First-principles data

According to r2SCAN+rVV10, a Cu(100)/Si2N2O(110) stack (remark: this method failed a lab check: work of separation) has an ideal work of separation (W_sep) of 1.93 J/m^2.
According to r2SCAN with HSE06's opening, amorphous SiO2/largely crystalline HfO2 with a mixed oxide layer of 75% Lu and 25% Ge (remark: a learned potential made the glass) has a computed electronic band gap of the slab model of 4.777 eV.
According to r2SCAN+rVV10 with HSE06 band edges, PtGeSe(010) on top of tetragonal GeO2(110) has a valence band offset Ev(film) − Ev(substrate) of 2.31 eV and a conduction band offset Ec(film) − Ec(substrate) of -0.54 eV.
At the r2SCAN level, AlN(0001) contacted by Nb3In shows an interfacial energy per unit area (γ_int) of 1.96 J/m^2.
According to r2SCAN+rVV10 with HSE06 band edges, NiSi2(110)/SrBi2Ta2O9(100) (remark: this method failed a lab check: a barrier's change between two metals on one substrate) has an Ec − EF at the interface of 0.64 eV and an EF − Ev at the interface of 3.10 eV.
According to r2SCAN+rVV10, a MgPdF6(0001)/NiTiO3(0001) stack has an ideal work of separation (W_sep) of 1.51 J/m^2, a shortest film–substrate distance of 2.04 angstrom and an interfacial dipole energy of 3.83 eV.
According to r2SCAN+rVV10, P63/mmc Zr2InN(0001) on P-3m1 PtS2(0001) (remark: this method failed a lab check: work of separation) has an ideal work of separation (W_sep) of 3.35 J/m^2.
At the r2SCAN with HSE06 band edges level, GaSb(001) contacted by TaS2 (remark: this method failed its lab check) shows an Ec − EF at the interface of 0.65 eV and an EF − Ev at the interface of -0.11 eV.
At the r2SCAN with HSE06 band edges level, Ge(111) contacted by Ag3Sn (remark: this method failed its lab check) shows an Ec − EF at the interface of 0.66 eV and an EF − Ev at the interface of -0.01 eV.
According to r2SCAN+rVV10 with HSE06 band edges, CuGaSe2(110) on top of YPtSb(110) has a valence band offset Ev(film) − Ev(substrate) of -0.90 eV and a conduction band offset Ec(film) − Ec(substrate) of -0.17 eV.
At the r2SCAN+rVV10 with HSE06 band edges level, PdCu3(100)/ferroelectric orthorhombic HfO2(100) (remark: this method failed a lab check: a barrier's change between two metals on one substrate) shows an Ec − EF at the interface of 1.84 eV and an EF − Ev at the interface of 4.20 eV.
According to r2SCAN+rVV10, Cu(001) on PtSi(111) (MnP structure) has a separation work of 2.94 J/m^2, a Wad (capped at 2γ_metal) of 2.94 J/m^2, a contact angle (CA) of 63 ° and an interface distance d_int of 1.60 angstrom.
At the r2SCAN+rVV10 level, a CuAl2(110)/CaCd2Sb2(0001) stack (remark: this method failed a lab check: work of separation) shows an ideal work of separation (W_sep) of 1.49 J/m^2.
According to r2SCAN+rVV10, R32 Ni3S2(10-11) on Fm-3m DyH2(110) has an ideal work of separation (W_sep) of 1.72 J/m^2, a shortest film–substrate distance of 1.66 angstrom and a Φ(film) − Φ(substrate) of 2.95 eV.
According to r2SCAN, an Y3Ti gate on a-Al2O3 (remark: a learned potential made the glass) has a workfunction of the detached gate metal of 2.913 eV.
According to HSE06 with r2SCAN's spin-orbit shift, a SiH/WS2 van der Waals heterostructure has a computed band gap Eg of the bottom layer of 2.044 eV and a computed band gap Eg of the top layer of 2.907 eV.